Simulation summary

When a neutral Cu antisite on the P site in CaCuP (space group No. 194) (calculated in a cell of 24 atoms) is calculated with r2SCAN meta-GGA, the average outward displacement of the defect's nearest neighbors is 0.100 Å and the largest atomic shift in the host crystal is 0.100 Å.
When a neutral Al antisite on the Cu site (4-fold site) in Cu3In2AlO6 (space group No. 12) (calculated in a cell of 36 atoms) is calculated with DFT (PBEsol), the average outward displacement of the defect's nearest neighbors is -0.018 Å and the largest atomic shift in the host crystal is 0.098 Å.
We ran DFT (PBE) on a neutral Al-site vacancy (site 4 of 4) in NiCu2Al3 (space group No. 10) (calculated in a cell of 24 atoms) and found that its average outward displacement of the defect's nearest neighbors is -0.044 Å and its largest atomic shift in the host crystal is 0.166 Å.
We ran DFT (PBE) on a neutral Pd-site vacancy (site 1 of 2) in Pd2Zn (space group No. 62) (calculated in a cell of 24 atoms) and found that its average outward displacement of the defect's nearest neighbors is -0.044 Å and its largest atomic shift in the host crystal is 0.185 Å.
We ran DFT (PBEsol) on a neutral Ti vacancy (site 1 of 2) in Ti3CN2 (space group Immm) (30-atom cell) and found that its average outward displacement of the defect's nearest neighbors is 0.069 Å and its largest atomic shift in the host crystal is 0.084 Å.
When a neutral Nb antisite on the Ru site in NbRu2Al (space group No. 225) (calculated in a cell of 32 atoms) is calculated with r2SCAN meta-GGA, the average outward displacement of the defect's nearest neighbors is 0.042 Å and the largest atomic shift in the host crystal is 0.055 Å.
We ran PBE+D3(BJ) on a neutral S vacancy (site 2 of 2) in GeSSe (space group P3m1) (24-atom cell) and found that its average outward displacement of the defect's nearest neighbors is 0.063 Å and its largest atomic shift in the host crystal is 0.486 Å.
When a neutral Ge-site vacancy in Pt4SiGe (space group No. 65) (calculated in a cell of 24 atoms) is calculated with DFT (PBE), the average outward displacement of the defect's nearest neighbors is -0.085 Å and the largest atomic shift in the host crystal is 0.087 Å.
When a neutral Ti antisite on the P site (site 1 of 2) in Ti2P (space group No. 189) (calculated in a cell of 27 atoms) is calculated with DFT (PBE), the average outward displacement of the defect's nearest neighbors is 0.083 Å and the largest atomic shift in the host crystal is 0.316 Å.
When a neutral As-site vacancy (site 3 of 3) in AlBAs2 (space group No. 24) (calculated in a cell of 32 atoms) is calculated with r2SCAN meta-GGA, the average outward displacement of the defect's nearest neighbors is 0.447 Å and the largest atomic shift in the host crystal is 0.549 Å.
When a neutral Ti vacancy in TiO2 (space group P3121) (27-atom cell) is calculated with DFT (PBE), the average outward displacement of the defect's nearest neighbors is -0.026 Å and the largest atomic shift in the host crystal is 1.215 Å.
When a neutral O-site vacancy (next to 6 Mg) in Mg3CuO4 (space group No. 221) (calculated in a cell of 32 atoms) is calculated with r2SCAN meta-GGA, the average outward displacement of the defect's nearest neighbors is 0.065 Å and the largest atomic shift in the host crystal is 0.065 Å.
We ran DFT (PBE) on a neutral O-site vacancy (next to 1 O, 2 Si and 1 Sn) in SnGeSi2O8 (space group No. 65) (calculated in a cell of 24 atoms) and found that its average outward displacement of the defect's nearest neighbors is -0.224 Å and its largest atomic shift in the host crystal is 0.816 Å.
When a neutral Al-site vacancy (next to 1 As, 1 P and 2 Sb) in Al3PAsSb (space group No. 8) (calculated in a cell of 54 atoms) is calculated with DFT (PBEsol), the average outward displacement of the defect's nearest neighbors is -0.254 Å and the largest atomic shift in the host crystal is 0.482 Å.
When a neutral Co antisite on the Ta site in ScTaFeCo (space group No. 99) (calculated in a cell of 32 atoms) is calculated with DFT (PBE), the average outward displacement of the defect's nearest neighbors is 0.035 Å and the largest atomic shift in the host crystal is 0.119 Å.
We ran r2SCAN+rVV10 on a neutral Te-site vacancy (next to 3 Sc) in ScGe2SbTe5 (space group No. 156) (calculated in a cell of 36 atoms) and found that its average outward displacement of the defect's nearest neighbors is 0.127 Å and its largest atomic shift in the host crystal is 0.227 Å.
We ran r2SCAN meta-GGA on a neutral Al vacancy in MnAl2O4 spinel (space group Fd-3m) (28-atom cell) and found that its average outward displacement of the defect's nearest neighbors is 0.247 Å and its largest atomic shift in the host crystal is 0.356 Å.
We ran DFT (PBEsol) on a neutral Si-site vacancy in CoNi3Si8 (space group No. 221) (calculated in a cell of 24 atoms) and found that its average outward displacement of the defect's nearest neighbors is 0.035 Å and its largest atomic shift in the host crystal is 0.084 Å.
When a neutral As antisite on the Al site in GaAlPAs (space group No. 160) (calculated in a cell of 28 atoms) is calculated with r2SCAN meta-GGA, the average outward displacement of the defect's nearest neighbors is 0.144 Å and the largest atomic shift in the host crystal is 0.190 Å.
When a neutral Zr-site vacancy in ZrAs (space group No. 225) (calculated in a cell of 32 atoms) is calculated with DFT (PBE), the average outward displacement of the defect's nearest neighbors is -0.099 Å and the largest atomic shift in the host crystal is 0.099 Å.
We ran DFT (PBEsol) on a neutral Mg antisite on the Ga site (next to 4 Ga and 4 K) in K2Mg3Ga3 (space group No. 160) (calculated in a cell of 32 atoms) and found that its average outward displacement of the defect's nearest neighbors is 0.033 Å and its largest atomic shift in the host crystal is 0.076 Å.
We ran r2SCAN meta-GGA on a neutral S-site vacancy in MnS (space group No. 166) (calculated in a cell of 28 atoms) and found that its average outward displacement of the defect's nearest neighbors is -0.164 Å and its largest atomic shift in the host crystal is 0.398 Å.
We ran r2SCAN meta-GGA on a neutral Al antisite on the In site (site 1 of 3) in In3Al3P2Sb4 (space group No. 156) (calculated in a cell of 36 atoms) and found that its average outward displacement of the defect's nearest neighbors is -0.145 Å and its largest atomic shift in the host crystal is 0.164 Å.
When a neutral Sb-site vacancy (site 2 of 3) in BiSb3Te6 (space group No. 8) (calculated in a cell of 30 atoms) is calculated with DFT (PBEsol), the average outward displacement of the defect's nearest neighbors is -0.045 Å and the largest atomic shift in the host crystal is 0.387 Å.
We ran DFT (PBEsol) on a neutral O vacancy (site 2 of 3) in LiAl5O8 (space group Pmna) (28-atom cell) and found that its average outward displacement of the defect's nearest neighbors is -0.033 Å and its largest atomic shift in the host crystal is 0.159 Å.
We ran DFT (PBEsol) on a neutral As vacancy in Al6As2PSb3 (space group P31m) (36-atom cell) and found that its average outward displacement of the defect's nearest neighbors is -0.420 Å and its largest atomic shift in the host crystal is 1.275 Å.
We ran DFT (PBEsol) on a neutral S-site vacancy in antifluorite Na2S (space group No. 225) (calculated in a cell of 48 atoms) and found that its average outward displacement of the defect's nearest neighbors is 0.042 Å and its largest atomic shift in the host crystal is 0.042 Å.
We ran DFT (PBEsol) on a neutral Ga-on-Al antisite (site 1 of 2) in InGa4Al2Sb7 (space group Cm) (42-atom cell) and found that its average outward displacement of the defect's nearest neighbors is -0.016 Å and its largest atomic shift in the host crystal is 0.016 Å.
We ran DFT (PBE) on a neutral Ga-site vacancy (site 2 of 2) in ScGa2AlO6 (space group No. 146) (calculated in a cell of 40 atoms) and found that its average outward displacement of the defect's nearest neighbors is 0.187 Å and its largest atomic shift in the host crystal is 0.268 Å.
When a neutral Ta-on-P antisite in TaNbP2O10 (space group P4mm) (28-atom cell) is calculated with DFT (PBE), the average outward displacement of the defect's nearest neighbors is 0.282 Å and the largest atomic shift in the host crystal is 0.330 Å.
When a neutral S vacancy (next to 3 Pt) in SnPtS2Se2 (space group P3m1) (24-atom cell) is calculated with r2SCAN+D3(BJ), the average outward displacement of the defect's nearest neighbors is 0.062 Å and the largest atomic shift in the host crystal is 0.091 Å.
When a neutral Te-site vacancy in In4TeSe2S (space group No. 160) (calculated in a cell of 32 atoms) is calculated with PBE+D3(BJ), the average outward displacement of the defect's nearest neighbors is -0.340 Å and the largest atomic shift in the host crystal is 0.357 Å.